Calculated properties

K<sub>2</sub>Mg<sub>2</sub>CuAgSe<sub>4</sub> (No. 2) / DFT (PBEsol) / average distance d<sub>avg</sub> from Ag to the 2 nearest atoms 2.455 angstrom
Ba<sub>2</sub>Cu<sub>3</sub>AgO<sub>4</sub> (No. 12) / DFT (r2SCAN) / average distance d<sub>avg</sub> from Ag to the 2 nearest atoms 2.091 angstrom / average distance d<sub>avg</sub> from Cu to the 2 nearest atoms 1.831 angstrom